CdH4O2Br2 (C2/m), on the lattice of MgH4O2Br2 by r2SCAN meta-GGA → lowest ω_opt(Γ) (< 0 if imaginary) -128.8 1/cm, one-third of the trace of the high-frequency dielectric tensor 2.827, direction-averaged n(0) 1.681
orthorhombic BiGaO3 (Pcca), +1.5% (010) biaxial strain, out-of-plane dimension fixed by B1WC → computed minimum direct energy gap 3.088 eV